Simulation summary

1. Ca2Mn2SbAs3 (space group Imm2), transition: Néel: r2SCAN+rVV10 fit to orders Curie–Weiss temperature ΘCW from exchange parameters fitted to magnetic orderings -2263 K, spin-wave bandwidth from exchange constants fitted to magnetic orderings 178 meV, magnon velocity from energy mapping 44.2 km s⁻¹